According to PBE, CsInI2 (space group P-3m1) has a lowest q = 0 optical phonon frequency ν_opt (minus sign if imaginary) of 23.70 cm^-1.

At the PBE level, IrNiSi2 (space group Pmn2_1) shows a lowest q = 0 optical phonon frequency ν_opt (minus sign if imaginary) of 97.04 cm^-1.

According to PET-OMat-S (machine-learned potential), TaWMoP3 (space group Amm2) has a lowest q = 0 optical phonon frequency ν_opt (minus sign if imaginary) of 81.96 cm^-1.

According to PET-OMAD-S (machine-learned potential), HfZr2N3 (space group P-3m1) has a lowest q = 0 optical phonon frequency ν_opt (minus sign if imaginary) of 122.6 cm^-1.

At the EAM (force field) level, PdNi (space group P-6m2) shows a lowest q = 0 optical phonon frequency ν_opt (minus sign if imaginary) of 98.70 cm^-1.

At the SevenNet-l3i5 (machine-learned potential) level, ZrTi4N5 (space group Immm) shows a lowest q = 0 optical phonon frequency ν_opt (minus sign if imaginary) of 145.7 cm^-1.

According to PET-OMat-S (machine-learned potential), BiSb3SeTe5 (space group Cm) has a lowest q = 0 optical phonon frequency ν_opt (minus sign if imaginary) of 35.37 cm^-1.

At the PW91 level, CoCu (space group P-6m2) shows a lowest q = 0 optical phonon frequency ν_opt (minus sign if imaginary) of 96.40 cm^-1.

According to PET-OMat-S+D3(BJ) (machine-learned potential), WMoS2Se2 (space group Pm) has a lowest q = 0 optical phonon frequency ν_opt (minus sign if imaginary) of 120.8 cm^-1.

According to Stillinger-Weber (force field), Cd5SSe2Te2 (space group R3m) has a lowest q = 0 optical phonon frequency ν_opt (minus sign if imaginary) of 35.18 cm^-1.

At the PET-OMAD-S+D3(BJ) (machine-learned potential) level, Mo3Se5Te (space group Cm) shows a lowest q = 0 optical phonon frequency ν_opt (minus sign if imaginary) of 85.92 cm^-1.

At the PET-OMat-S (machine-learned potential) level, Fe2CoNi (space group Imm2) shows a lowest q = 0 optical phonon frequency ν_opt (minus sign if imaginary) of 90.74 cm^-1.

According to PBE, FePCl (space group Pmn2_1) has a lowest q = 0 optical phonon frequency ν_opt (minus sign if imaginary) of 123.2 cm^-1.

At the PET-OMAD-S+D3(BJ) (machine-learned potential) level, BiSbSTe2 (space group R3m) shows a lowest q = 0 optical phonon frequency ν_opt (minus sign if imaginary) of 24.10 cm^-1.

According to MACE-MPA-0 (machine-learned potential), CaFe2PAs (space group I4mm) has a lowest q = 0 optical phonon frequency ν_opt (minus sign if imaginary) of 151.0 cm^-1.

At the MACE-MPA-0 (machine-learned potential) level, Ti2PtPdSi2 (space group Pmn21) shows a lowest q = 0 optical phonon frequency ν_opt (minus sign if imaginary) of 84.49 cm^-1.

At the PBEsol level, TiNbRu4Al2 (space group R-3m) shows a lowest q = 0 optical phonon frequency ν_opt (minus sign if imaginary) of 145.0 cm^-1.

According to SevenNet-0 (machine-learned potential), Nb2Mn (space group P-3m1) has a lowest q = 0 optical phonon frequency ν_opt (minus sign if imaginary) of 117.5 cm^-1.

According to LDA, TiWCN (space group P3m1) has a lowest q = 0 optical phonon frequency ν_opt (minus sign if imaginary) of 197.4 cm^-1.

At the PBE level, Sn2Si3C4Ge (space group P3m1) shows a lowest q = 0 optical phonon frequency ν_opt (minus sign if imaginary) of 69.00 cm^-1.

At the EAM (force field) level, TiW6 (space group C2/m) shows a lowest q = 0 optical phonon frequency ν_opt (minus sign if imaginary) of 84.68 cm^-1.

At the MACE-MPA-0+D3(BJ) (machine-learned potential) level, NbSeSBr2 (space group C2/m) shows a lowest q = 0 optical phonon frequency ν_opt (minus sign if imaginary) of 64.71 cm^-1.

At the PET-OMat-S (machine-learned potential) level, NiAl5 (space group P2/m) shows a lowest q = 0 optical phonon frequency ν_opt (minus sign if imaginary) of 93.28 cm^-1.

At the MACE-MPA-0 (machine-learned potential) level, Mn2ZnAl (space group P4/mmm) shows a lowest q = 0 optical phonon frequency ν_opt (minus sign if imaginary) of 156.2 cm^-1.

According to PET-OMAD-S (machine-learned potential), AgCuAs2S2 (space group Pmn21) has a lowest q = 0 optical phonon frequency ν_opt (minus sign if imaginary) of 17.77 cm^-1.

At the PET-OMAD-S (machine-learned potential) level, InGa2Al2P5 (space group Imm2) shows a lowest q = 0 optical phonon frequency ν_opt (minus sign if imaginary) of 59.12 cm^-1.

According to PBE+D3(BJ), HfSnS2Se2 (space group Pm) has a lowest q = 0 optical phonon frequency ν_opt (minus sign if imaginary) of 50.98 cm^-1.

At the PET-OMat-S (machine-learned potential) level, Ga4AlAs4Sb (space group Imm2) shows a lowest q = 0 optical phonon frequency ν_opt (minus sign if imaginary) of 50.78 cm^-1.

According to PET-MAD-S 1.6 (machine-learned potential), PtPdGeSi (space group P2_1/m) has a lowest q = 0 optical phonon frequency ν_opt (minus sign if imaginary) of 62.21 cm^-1.

At the Stillinger-Weber (force field) level, Cd2Hg3Se2Te3 (space group Cm) shows a lowest q = 0 optical phonon frequency ν_opt (minus sign if imaginary) of 43.49 cm^-1.

According to MEAM (force field), MnFe2 (space group P-3m1) has a lowest q = 0 optical phonon frequency ν_opt (minus sign if imaginary) of 149.3 cm^-1.

At the PET-OMat-S (machine-learned potential) level, WMo3N4 (space group P-6m2) shows a lowest q = 0 optical phonon frequency ν_opt (minus sign if imaginary) of 106.0 cm^-1.